* NbW2MoS8 [P3m1], +2.4% uniaxial strain along [1-100], other dimensions held: GFN1-xTB (tight binding) (remark: doubtful: it relaxed to a cell whose proportions differ from the given one's by over 8%) electronic density of states near the Fermi level (within about 0.4 eV) 0.263 states/eV per atom, strain energy 4.932 meV atom⁻¹, uniaxial stress (tension positive) 3.690 GPa
* Mn3Pd7 [C2/m], no spin: BEEF-vdW electronic density of states near the Fermi level (within about 0.4 eV) 1.689 states/eV per atom
* GaAl2Cr6B6 [C2/m], +3% biaxial strain in (100), no Poisson relaxation: DFT-r2SCAN electronic density of states near the Fermi level (within about 0.4 eV) 0.638 states/eV per atom, strain energy 28.91 meV atom⁻¹, mean in-plane stress σ_∥ (positive = tensile) 15.37 GPa
* C4N5S3 [P-1], at 4.5 GPa: optB86b-vdW electronic density of states near the Fermi level (within about 0.4 eV) 0.148 states/eV per atom
* Nb2Co3Zn2 [R-3m], spins ferromagnetic: HISS electronic density of states near the Fermi level (within about 0.4 eV) 0.353 states/eV per atom, near-E_F spin polarization 10.20 %, highest spin magnetic moment among all atomic sites 1.829 μ_B
* Pd2Cu13 [P-1], +3% biaxial strain in the (001) plane: r2SCAN+SOC electronic density of states near the Fermi level (within about 0.4 eV) 0.300 states/eV per atom
* La2RhIn8 [P4/mmm]: DFT-r2SCAN electronic density of states near the Fermi level (within about 0.4 eV) 0.396 states/eV per atom
* Ni9Pt2Co [P-3m1], -0.5% (0001) biaxial strain: DFT-PBEsol electronic density of states near the Fermi level (within about 0.4 eV) 1.429 states/eV per atom, near-E_F spin polarization -57.92 %, highest spin magnetic moment among all atomic sites 1.875 μ_B, strain energy 0.860 meV atom⁻¹, mean in-plane stress σ_∥ (positive = tensile) -2.474 GPa
* Co4Zr3Ge4 [Immm]: MS-PBEl electronic density of states near the Fermi level (within about 0.4 eV) 0.658 states/eV per atom
* hcp Co, FM configuration: DFT (LDA) electronic density of states near the Fermi level (within about 0.4 eV) 1.247 states/eV per atom, near-E_F spin polarization -8.68 %, highest spin magnetic moment among all atomic sites 1.502 μ_B; vs experiment: Co (P63/mmc): ordered moment 1.72 μB (for Co, 0 K, neutron diffraction)
* Bi2NiO6 [P42/mnm], ferromagnetic configuration: WC electronic density of states near the Fermi level (within about 0.4 eV) 0.411 states/eV per atom, near-E_F spin polarization -23.39 %, highest spin magnetic moment among all atomic sites 1.482 μ_B
* ordered Mo0.25W0.75Rh2 [Cm], ordered Cm structure: DFT-r2SCAN electronic density of states near the Fermi level (within about 0.4 eV) 0.711 states/eV per atom
* PdMnSb4 [P2/m], ↑↓↑↓ spin order: HSEsol electronic density of states near the Fermi level (within about 0.4 eV) 0.351 states/eV per atom, highest spin magnetic moment among all atomic sites 3.189 μ_B
* NpSi2 [C2/c], uniaxial strain ε = +3.6% along [010]: DFT-r2SCAN electronic density of states near the Fermi level (within about 0.4 eV) 0.699 states/eV per atom, highest spin magnetic moment among all atomic sites 3.693 μ_B
* GaZnAu6 [Pmmm]: vdW-DF3-opt2 electronic density of states near the Fermi level (within about 0.4 eV) 0.288 states/eV per atom
* Sc5GeSeS4 [C2/m], +2.4% (010) biaxial strain: DFT (LDA) electronic density of states near the Fermi level (within about 0.4 eV) 0.244 states/eV per atom
* Ni9FeNb2 [P4/mmm], lattice fixed to that of Zr2FeNi9: SOGGA electronic density of states near the Fermi level (within about 0.4 eV) 1.192 states/eV per atom, near-E_F spin polarization -25.98 %, highest spin magnetic moment among all atomic sites 3.028 μ_B
* ordered PtS0.2Se1.6Te0.2 [P3m1]: r2SCAN+rVV10 electronic density of states near the Fermi level (within about 0.4 eV) 0.246 states/eV per atom
* NbMoAs4 [P2/m], +2.25% shear strain between [010] and [001]: DFT (LDA) electronic density of states near the Fermi level (within about 0.4 eV) 0.374 states/eV per atom
* CuCo3Se4S4 [C2/m], [010]–[100] shear strain: +3%: EV93 electronic density of states near the Fermi level (within about 0.4 eV) 0.597 states/eV per atom
* Ga12Cr [Im-3]: DFT (LDA) electronic density of states near the Fermi level (within about 0.4 eV) 0.393 states/eV per atom
* CoVGe [Pnma], -2.4% (001) biaxial strain: DFT-r2SCAN (remark: doubtful: the average over energy may be far from the value at the Fermi level itself, and can even change the other way) electronic density of states near the Fermi level (within about 0.4 eV) 0.770 states/eV per atom
* Al3B5P5As3 [P3m1]: TPSS electronic density of states near the Fermi level (within about 0.4 eV) 0.089 states/eV per atom
* AuPt3Zr2Hf2 [Pmm2]: DFT-r2SCAN electronic density of states near the Fermi level (within about 0.4 eV) 0.805 states/eV per atom, total-energy difference E − E(ordered I4mm) -10.73 meV atom⁻¹